Calculated properties

Within PBEsol on HSE06 geometries, a complex of N incorporated on the O sublattice and H in an interstitial position in ferroelectric orthorhombic hafnia (charge -1, spin 1/2, on the O site with 3 Hf at a mean 2.10 Å, about C1 symmetry, nucleus: Hf with 7 O at 2.06 to 2.22 Å, 3.54 Å from the atom with the most spin) (remark: hardly checked against measurements for such a metal; this charge is never the stable one; the electron may be partly the host's own; the orbital term is left out, and may be large; the isotropic part lacks core polarization) is found to have an A_iso(¹⁷⁷Hf) of 30.1 MHz and a ¹⁷⁷Hf dipolar HFC A_dip (A∥ = A_iso + 2A_dip) of -1.19 MHz.